Computed values

coincidence interface of Cu(111) with Mo(110), heterointerface cell of 10:8 surface cells at 5.3°, Mo lattice strained to fit by 0.3% and -1.7% | r2SCAN meta-GGA (remark: an idealized interface) | shortest Cu-Mo distance across the interface: 2.63 Å